Simulation summary

| compound | system | method | remark | result |
|---|---|---|---|---|
| non-crystalline GeSe | reaction Ge-Se + HF → Ge-F + H-Se of one molecule with one Ge-Se bond, local geometry of one site selected for a low transition state: Ge–Se 2.55 Å, Ge–Se–Ge 107°, 2 Se nearest neighbours at the attacked Ge, 2 Ge at the leaving Se | PBE0-D3(BJ) on r²SCAN+rVV10 geometries | barely checked against measurements; a learned potential made the glass; probably about 0.2 eV too low, to judge by coupled cluster on molecules; the attacked bond doesn't fully break | ΔE‡ (relative to the separated gas molecule and glass) 0.43 eV; E_act with respect to the molecule's most favorable state next to the bond 0.67 eV |
| sphalerite-type cadmium telluride | P-for-Te substitution, charge -1, atom: Cd with 1 P at 2.51 Å and 3 Te at 2.90 Å, 2.5 Å from the defect | PBEsol ΔSCF on r²SCAN geometries | such values missed their lab check, which had only other elements | Cd 3d XPS chemical shift relative to the defect-free host -0.50 eV |